Calculated properties

orthorhombic AgAuS (space group Cmcm) by LDA → lowest zone-center optical phonon frequency (negative if imaginary) 26.21 cm-1
In5BN3P3 (space group Cm) by MACE-MPA-0 (machine-learned potential) → lowest zone-center optical phonon frequency (negative if imaginary) -553.9 cm-1
orthorhombic PtGe₃S₂Se₂ (space group Imm2) by optB88-vdW → lowest zone-center optical phonon frequency (negative if imaginary) -115.4 cm-1
PbSn (space group I-4m2) by optB88-vdW → lowest zone-center optical phonon frequency (negative if imaginary) 28.03 cm-1
cubic NiCu₂ (space group Fm-3m) by vdW-DF-C09 → lowest zone-center optical phonon frequency (negative if imaginary) 199.7 cm-1
hexagonal SrAlSi (space group P-6m2) by PBEsol → lowest zone-center optical phonon frequency (negative if imaginary) 116.1 cm-1
Na2NiCl4 (space group I41/amd) by PET-OMat-S (machine-learned potential) → lowest zone-center optical phonon frequency (negative if imaginary) 25.34 cm-1
wurtzite magnesium telluride by PBE → lowest zone-center optical phonon frequency (negative if imaginary) 39.67 cm-1, average ε∞ 5.480, orientationally averaged refractive index in the long-wavelength limit 2.341, optical birefringence (extraordinary minus ordinary) 0.026
hexagonal ordered W₀.₅Mo₀.₅Se₂ (space group P-6m2), on the lattice of WMoS4 by PBE+D3(BJ) → lowest zone-center optical phonon frequency (negative if imaginary) 48.81 cm-1
dhcp aluminum, +1.5% shear strain between [1-100] and [11-20] by EAM (force field) → lowest zone-center optical phonon frequency (negative if imaginary) 65.98 cm-1
CdI2-type magnesium chloride by rev-vdW-DF2 → lowest zone-center optical phonon frequency (negative if imaginary) 158.6 cm-1
trigonal Cd₃Se₂Te (space group P3m1), +3% biaxial strain in the (0001) plane, other dimensions held by LDA → lowest zone-center optical phonon frequency (negative if imaginary) 30.53 cm-1